LAK on r2SCAN geometries run on amorphous 1:3:2 indium-gallium-zinc oxide, O atom (bonded to 2 Ga and 1 Zn; 3.19 Å from the defect) at interstitial H (charge -1; as a hydroxyl; nearest metals Zn at 2.4 Å, In at 2.7 Å, Ga at 2.7 Å, Zn at 2.7 Å and In at 2.8 Å) (remark: such values missed their lab check; a learned potential made the glass; metals trap two of the electrons, and in HSE06 such forms are almost never as stable as charge +1; includes a lasting rearrangement of the glass; the sign means little, as η is near 1) finished: quadrupole coupling C_Q of ¹⁷O = -3.62 MHz
HSE06 on r2SCAN geometries run on In-Zn-O in the amorphous phase (In:Zn at. ratio 1:5), O atom (bonded to 4 Zn; 3.51 Å from the defect) at interstitial H (charge +1; as a hydroxyl; nearest metals Zn at 2.5 Å, Zn at 2.5 Å, Zn at 2.5 Å, Zn at 2.6 Å and Zn at 2.7 Å) (remark: such values missed their lab check; a learned potential made the glass) finished: quadrupole coupling C_Q of ¹⁷O = -2.46 MHz
LAK on r2SCAN geometries run on a-InGaZnO4 (cooling rate 270 K/ps), O atom (bonded to 2 Ga and 1 Zn; 2.93 Å from the defect) at interstitial H (charge +1; as a hydroxyl; nearest metals Ga at 2.5 Å, Zn at 2.5 Å, Ga at 2.7 Å, Ga at 3.4 Å and In at 3.4 Å) (remark: such values missed their lab check; a learned potential made the glass; the sign means little, as η is near 1) finished: quadrupole coupling C_Q of ¹⁷O = 3.63 MHz
LAK on r2SCAN geometries run on glassy Ga2O3, O atom (bonded to 3 Ga; to 2 Ga without the defect; 3.56 Å from the defect) at interstitial H (charge -1; as a hydroxyl; nearest metals Ga at 2.4 Å, Ga at 2.4 Å, Ga at 2.8 Å, Ga at 3.0 Å and Ga at 3.3 Å) (remark: such values missed their lab check; a learned potential made the glass; metals trap two of the electrons, and in HSE06 such forms are almost never as stable as charge +1; includes a lasting rearrangement of the glass; the sign means little, as η is near 1) finished: quadrupole coupling C_Q of ¹⁷O = -4.41 MHz
HSE06 on r2SCAN geometries run on amorphous 3:1:2 indium-gallium-zinc oxide, O atom (bonded to 2 In, 1 Ga and 1 Zn; 3.61 Å from the defect) at interstitial H (charge -1; as H on metal; nearest metals In at 1.7 Å, Ga at 1.9 Å, Zn at 2.9 Å, Ga at 3.0 Å and Ga at 3.2 Å) (remark: such values missed their lab check; a learned potential made the glass; usually not the lowest form at this charge) finished: quadrupole coupling C_Q of ¹⁷O = 3.21 MHz
LAK on r2SCAN geometries run on amorphous In-Ga-Zn oxide (In:Ga:Zn = 2:1:2), O atom (bonded to 3 In; 3.05 Å from the defect) at interstitial H (charge -1; as H on metal; nearest metals Zn at 1.6 Å, In at 2.0 Å, Zn at 2.8 Å, Zn at 3.5 Å and Zn at 3.6 Å) (remark: such values missed their lab check; a learned potential made the glass; usually not the lowest form at this charge) finished: quadrupole coupling C_Q of ¹⁷O = 4.12 MHz
HSE06 on r2SCAN geometries run on amorphous 1:2:1 indium-gallium-zinc oxide, O atom (bonded to 3 Ga; to 3 Ga and 1 Zn without the defect; 3.59 Å from the defect) at an O vacancy holding two H (charge +2; as one H on metal and a hydroxyl; the missing O was bonded to 2 In, 1 Ga and 1 Zn; nearest metals Zn at 2.0 Å, Ga at 2.1 Å, In at 2.5 Å, In at 2.9 Å and Ga at 3.2 Å) (remark: such values missed their lab check; a learned potential made the glass) finished: quadrupole coupling C_Q of ¹⁷O = 3.90 MHz
r2SCAN run on amorphous In-Zn oxide (In:Zn = 5:1), O atom (bonded to 4 In; 3.70 Å from the defect) at interstitial H (charge -1; as a hydroxyl; nearest metals In at 2.7 Å, In at 2.8 Å, In at 2.8 Å, In at 2.8 Å and In at 2.9 Å) (remark: such values missed their lab check; a learned potential made the glass; metals trap two of the electrons, and in HSE06 such forms are almost never as stable as charge +1; includes a lasting rearrangement of the glass) finished: quadrupole coupling C_Q of ¹⁷O = 1.65 MHz, field-gradient asymmetry η = 0.02